Simulation summary

| Crystal | Symmetry | Case | Functional | Elastic tensor component C44 [GPa] | VRH Poisson's ratio | Speed of sound (longitudinal, polycrystalline) [km s⁻¹] | Polycrystalline transverse sound velocity [km s⁻¹] | Debye temperature derived from elastic moduli [K] |
|---|---|---|---|---|---|---|---|---|
| BaGeO3 | R-3m | on the lattice of BaSiO3 | SevenNet-0 (machine-learned potential) | 65.51 | 0.314 | 6.314 | 3.287 | 474.9 |